* the reaction cyclo[C(C(CH)(CH2))CCHC(CH2)CHCH]* + O* → cyclo[C(C(C)(CH2))CCHC(CH2)CHCH]* + OH* on Ru(10-15): optB88-vdW//rev-vdW-DF2 (remark: not checked against measurements) reaction energy relative to isolated adsorbed species, without coadsorbate interactions 0.21 eV